Calculated properties

Crystal; Symmetry; Case; Method; Result
monoclinic HgN6; C2; on the lattice of ZnN6; PBEsol; lowest zone-centre optic mode frequency (negative when imaginary) -36.13 cm⁻¹
tetragonal CaPdN; P4/mmm; -; rev-vdW-DF2; heat of formation -0.67 eV atom⁻¹